First-principles data

## HfZr5N6 (hafnium zirconium nitride) (space group C2/m), (100)-oriented surface, d_slab = 6.9 Å
PET-OMat-S (machine-learned potential) results
specific surface energy: 1.17 J m-2

## TiMo intermetallic (space group Cmmm), (010)-oriented surface, d_slab = 11.7 Å
PBEsol results
remark: doubtful: it includes the strain energy of another functional's geometry
specific surface energy: 2.39 J m-2

## ordered Sn0.5Ge0.5O2(001) surface (space group P-421m), d_slab = 18.3 Å
MACE-MPA-0 (machine-learned potential) results
specific surface energy: 2.08 J m-2

## orthorhombic Ag2SO4(010) surface (space group Fddd), d_slab = 14.2 Å
MACE-MPA-0 (machine-learned potential) results
specific surface energy: 0.21 J m-2